Simulation summary

Compound & Symmetry & Case & Theory & Result \\
\hline
NF3 & P63mc & (10-10) surface & r2SCAN+rVV10 & IP 9.00 eV \\
Nb$_{3}$Ge & P4$_{2}$/n & (120) facet & r²SCAN & surface energy 2.19 J/m2 \\